| formula | space group | case | method | remark | result |
|---|---|---|---|---|---|
| HfBaSb$_2$ | No. 166 | - | hybrid DFT (HSE06) | - | electronic DOS in a window of about ±0.2 eV centered on the Fermi energy 0.144 states/eV per atom; modulus of rigidity (Hill average) 29.66 GPa; Young's modulus (Voigt–Reuss–Hill average) 75.04 GPa; elastic tensor component C$_{11}$ 87.63 GPa; elastic tensor component C$_{12}$ 26.56 GPa; elastic tensor component C$_{13}$ 40.06 GPa |
| PbTi$_2$Zr$_2$As | No. 107 | on the lattice of Zr2Ti2PbSb | hybrid DFT (HSE06) | - | electronic DOS in a window of about ±0.2 eV centered on the Fermi energy 0.598 states/eV per atom |
| ordered Ti$_3$In$_{0.5}$Ga$_{0.5}$ | No. 187 | on the lattice of Ti6InBi | hybrid DFT (HSE06) | - | electronic DOS in a window of about ±0.2 eV centered on the Fermi energy 0.418 states/eV per atom |
| Al$_2$CuAg$_3$ | No. 6 | - | DFT (LDA) | - | electronic DOS in a window of about ±0.2 eV centered on the Fermi energy 0.246 states/eV per atom |
| Al$_4$CuAg$_3$ | No. 123 | - | DFT-PBEsol | - | electronic DOS in a window of about ±0.2 eV centered on the Fermi energy 0.362 states/eV per atom; elastic tensor component C$_{11}$ 157.4 GPa; elastic tensor component C$_{12}$ 80.11 GPa; elastic tensor component C$_{13}$ 91.64 GPa; elastic tensor component C$_{33}$ 125.0 GPa; elastic tensor component C$_{44}$ -7.67 GPa |
| RhNb | No. 10 | - | optB86b-vdW | - | electronic DOS in a window of about ±0.2 eV centered on the Fermi energy 1.005 states/eV per atom |
| ZrYTe | No. 129 | on the lattice of ScZrTe | hybrid DFT (HSE06) | - | electronic DOS in a window of about ±0.2 eV centered on the Fermi energy 0.448 states/eV per atom |
| AgLiMg$_2$ | No. 225 | - | r²SCAN+rVV10 | - | electronic DOS in a window of about ±0.2 eV centered on the Fermi energy 0.320 states/eV per atom; average Fermi velocity 10.88 10⁵ m/s; Drude plasma energy ħω_p averaged over directions 7.672 eV; ρ$_{0λ}$ averaged over transport directions 9.668 10⁻¹⁶ Ω m² |
| Ga$_3$Fe$_4$ | No. 139 | - | DFT-PBEsol | - | electronic DOS in a window of about ±0.2 eV centered on the Fermi energy 0.516 states/eV per atom; DOS spin polarization near E$_F$ -8.09 %; modulus of rigidity (Hill average) 60.37 GPa; Young's modulus (Voigt–Reuss–Hill average) 160.0 GPa; elastic tensor component C$_{11}$ 190.5 GPa; elastic tensor component C$_{12}$ 139.9 GPa |
| InPd$_2$Pt | No. 123 | - | DFT (LDA) | - | electronic DOS in a window of about ±0.2 eV centered on the Fermi energy 0.789 states/eV per atom; average Fermi velocity 3.717 10⁵ m/s |
| Al$_3$CuLa$_3$Si$_2$ | No. 189 | - | DFT (r2SCAN) | - | electronic DOS in a window of about ±0.2 eV centered on the Fermi energy 0.505 states/eV per atom |
| PbMgSSe | No. 123 | on the lattice of MgCdSSe | MS-B86bl | - | electronic DOS in a window of about ±0.2 eV centered on the Fermi energy 0.018 states/eV per atom |
| PtMgCaGe$_2$ | No. 119 | - | SOGGA11 | - | electronic DOS in a window of about ±0.2 eV centered on the Fermi energy 0.322 states/eV per atom |
| CoHfGe$_2$ | No. 129 | +3% biaxial strain in the (110) plane | vdW-DF2 | - | electronic DOS in a window of about ±0.2 eV centered on the Fermi energy 0.531 states/eV per atom |
| Ta2MoSi | P42/mmc | - | LAK | - | electronic DOS in a window of about ±0.2 eV centered on the Fermi energy 0.436 states/eV per atom |
| SnAg$_2$CuTe$_4$ | No. 121 | - | DFT (r2SCAN) | - | electronic DOS in a window of about ±0.2 eV centered on the Fermi energy 0.478 states/eV per atom |
| Rh | No. 194 | - | hybrid DFT (HSE06) | - | electronic DOS in a window of about ±0.2 eV centered on the Fermi energy 1.099 states/eV per atom; average Fermi velocity 4.758 10⁵ m/s |
| Cu$_2$AgIr | No. 123 | - | HISS | - | electronic DOS in a window of about ±0.2 eV centered on the Fermi energy 0.553 states/eV per atom; average Fermi velocity 5.437 10⁵ m/s; elastic tensor component C$_{11}$ 141.0 GPa; elastic tensor component C$_{12}$ 228.5 GPa; elastic tensor component C$_{13}$ 134.0 GPa; elastic tensor component C$_{33}$ 165.0 GPa |
| WVN | No. 157 | - | HSEsol | - | electronic DOS in a window of about ±0.2 eV centered on the Fermi energy 0.487 states/eV per atom |
| ordered NiGa$_{0.5}$Al$_{0.5}$ | No. 225 | - | HISS | - | electronic DOS in a window of about ±0.2 eV centered on the Fermi energy 0.275 states/eV per atom; average Fermi velocity 11.03 10⁵ m/s |
| Ca2IrCdC | P4/mmm | - | DFT (LDA) | - | electronic DOS in a window of about ±0.2 eV centered on the Fermi energy 0.444 states/eV per atom |
| La$_3$As$_2$Bi | No. 164 | - | rMS-RPBEl | - | electronic DOS in a window of about ±0.2 eV centered on the Fermi energy 0.192 states/eV per atom |
| ordered GaP$_{0.5}$Sb$_{0.5}$ | No. 156 | -0.5% uniaxial strain along [1-100] | DFT (r2SCAN) | - | electronic DOS in a window of about ±0.2 eV centered on the Fermi energy 0.023 states/eV per atom; strain-induced change in total energy 0.200 meV per atom; uniaxial stress (tension positive) -0.539 GPa |
| Mn$_2$CaAs$_2$ | No. 164 | +2% biaxial strain in the (0001) plane | DFT (LDA) | not the ground state | electronic DOS in a window of about ±0.2 eV centered on the Fermi energy 1.339 states/eV per atom; DOS spin polarization near E$_F$ -38.76 %; highest spin moment of any atom 3.782 μ_B |
| Pt | Fm-3m | +2% uniaxial strain along [001] | DFT (LDA) | - | electronic DOS in a window of about ±0.2 eV centered on the Fermi energy 1.732 states/eV per atom; average Fermi velocity 4.418 10⁵ m/s; strain-induced change in total energy 3.134 meV per atom; uniaxial stress (tension positive) 3.453 GPa |
| VSnSe$_2$Te$_2$ | No. 156 | - | DFT-PBEsol | - | electronic DOS in a window of about ±0.2 eV centered on the Fermi energy 0.482 states/eV per atom; DOS spin polarization near E$_F$ -6.88 %; highest spin moment of any atom 1.170 μ_B |
| AlCu$_2$Ba | No. 166 | - | hybrid DFT (HSE06) | - | electronic DOS in a window of about ±0.2 eV centered on the Fermi energy 0.448 states/eV per atom; average Fermi velocity 6.574 10⁵ m/s |
| PdAgP | No. 216 | - | rMS-RPBEl | - | electronic DOS in a window of about ±0.2 eV centered on the Fermi energy 0.527 states/eV per atom; average Fermi velocity 7.498 10⁵ m/s |
| LaPtSn | P-6m2 | -3.6% biaxial strain in the (11-20) plane | DFT (r2SCAN) | - | electronic DOS in a window of about ±0.2 eV centered on the Fermi energy 0.371 states/eV per atom; average Fermi velocity 5.243 10⁵ m/s; mean in-plane normal stress in the tension-positive convention -4.363 GPa |
| Pb$_2$SnCGe$_2$ | No. 119 | +3.6% shear strain between [001] and [110] | DFT-PBEsol | - | electronic DOS in a window of about ±0.2 eV centered on the Fermi energy 0.293 states/eV per atom; strain-induced change in total energy 3.250 meV per atom; τ 1.115 GPa |
| WTaN$_2$ | No. 36 | - | BEEF-vdW | - | electronic DOS in a window of about ±0.2 eV centered on the Fermi energy 0.450 states/eV per atom |
| Sn$_4$PdCo | No. 123 | - | HSE03 | - | electronic DOS in a window of about ±0.2 eV centered on the Fermi energy 0.356 states/eV per atom |